DFT results

At the r2SCAN+rVV10 level, orthorhombic AlSe₃Y (Ama2, orthorhombic) (remark: elastically unstable) shows a C11 of 84.5 GPa, a C12 of 12.7 GPa, a C13 of 17.5 GPa, a C22 of 23.2 GPa, a C23 of 6.0 GPa and a C33 of 66.8 GPa.
According to DFT-r2SCAN, tetragonal Ag₄AuO₄ (I4/m, tetragonal) has a C11 of 93.2 GPa, a C12 of 77.9 GPa, a C13 of 92.5 GPa, a C33 of 253 GPa, a C44 of 10.0 GPa and a C66 of 14.9 GPa.